Computed values

amorphous In-Ga-Zn-O (In:Ga:Zn = 3:1:2), Zn atom (neighbours O at 1.88, 1.92 and 1.94 Å; H at 1.85 Å; nearest metal Ga at 2.88 Å; 1.85 Å from the defect) at an O vacancy holding one H (charge +1; as H on metal; the missing O was bonded to 1 In and 2 Zn; nearest metals Zn at 1.9 Å, Zn at 2.0 Å, In at 2.1 Å, In at 3.3 Å and Ga at 3.4 Å) by LAK ΔSCF on r²SCAN geometries (remark: not checked against measurements; a learned potential made the glass; without the cell's charged background, about 0.2 eV higher per unit of positive charge) -> core-level Zn 2p binding-energy shift (relative to its element's mean in the defect-free film) 0.42 eV